Simulation summary

CaLa2O4 (Fd-3m) was studied in TPSS, where its orientationally averaged effective hole mass (harmonic average) equals 2.374 m0.